We ran r²SCAN on CdPuF5 (C2/c) and found that its formation energy per atom is -3.34 eV/atom.